Simulation summary

At the GGA-PBEsol level, NaCaScF6 (space group P3, trigonal) shows a frequency of the lowest Γ-point optical mode (negative values denote imaginary frequencies) of 61.86 cm^-1, an average high-frequency dielectric constant of 2.580, a long-wavelength index of refraction (isotropic average) of 1.606 and a birefringence Δn (ne − no) of 0.041.